- In2SbP (P-4m2, no. 115): PBEsol volume per atom 29.6 Å³/atom
- MnZn (110) (Pm-3m, no. 221), 6.2 Å thick layer: PBEsol workfunction 4.78 eV